First-principles data

At the RPBE level, P on the Co site at the coincidence interface between B20 CoSi(001) and N-terminated TiN(111) (one solute atom per 1.15 nm², matched at 6:15 surface cells, rotated by 0°, TiN strained by 1.5% and -2.4%) (remark: not checked against measurements; an idealized interface, with no sites tried inside the TiN; the host has moments that may be an artifact; the interface was relaxed in a higher electronic state; the solute relaxes over 1 Å off that site) shows a segregation energy at the most stable site, relative to a substitutional site in bulk CoSi (negative = favorable segregation) of -3.19 eV.